1. tetragonal CaSrSb in I4/mmm: DFT (r2SCAN) volume 34.6 A^3/atom
2. cubic InNiRuZr in F-43m: DFT (PBEsol) volume 15.9 A^3/atom
3. tetragonal Cu$_{5}$Zr$_{3}$ in P4/mmm: MACE-MPA-0 (machine-learned potential) volume 16.1 A^3/atom
4. BaZrNb2O8 in P-3m1: DFT (r2SCAN) volume 18.2 A^3/atom
5. MoPt3 in P63/mmc: DFT (PBEsol) volume 15.0 A^3/atom
6. monoclinic PtCo$_{4}$Ir in C2: MACE-MPA-0 (machine-learned potential) volume 12.6 A^3/atom
7. trigonal IrLiRb$_{2}$H$_{6}$ in P-3m1: DFT (r2SCAN) volume 15.2 A^3/atom
8. monoclinic W$_{3}$MnB$_{8}$ in Pm: DFT (r2SCAN) volume 9.0 A^3/atom